Computed values

## (101) face of alpha-cristobalite SiO₂ with 2.4 O-bound trimethylsilyl groups and 2.4 OH groups per square nanometre, Cl atom (in Cl2OS; bonded to S; Cl-S 2.06 Å) of reacted SOCl2 (turned into CH3Cl2OS (with CH3 from the slab, on Si)), areal coverage of 0.61 per square nanometer
r2SCAN ΔSCF on r2SCAN+rVV10 geometries results
remark: not checked against measurements; one of several forms of this termination; other products may be lower; less sure, as electrons probably drifted into a level that the hole pulls down
Cl 2p3/2 core-level shift (CLS) from the line of Cl bound to S in gas-phase SOCl₂: -1.51 eV
core-hole screening part of the Cl 2p3/2 CLS relative to Cl bonded to S in an isolated SOCl₂ molecule: -1.04 eV